Within rev-vdW-DF2, the reaction CHCCHCCH* → CHCCHCC* + H* on Ir(100) is found to have a C-H distance in the transition state (breaking bond) of 1.51 Å, a magnitude of the transition state's imaginary frequency (rigid slab) of 863 cm-1, a net Bader charge on the adsorbate in the transition state of -0.79 e and a zero-point correction to the forward barrier of -0.14 eV.